- UP2S7 (Fddd): r2SCAN+rVV10 absolute value of the spin moment μS at the U site (SOC included) 1.79 Bohr magnetons, net spin magnetisation including spin-orbit coupling 1.90 μB per formula unit
- SrLaRh2O6 (strontium lanthanum rhodium oxide) (Imm2): r2SCAN meta-GGA enthalpy of formation -2.11 eV per atom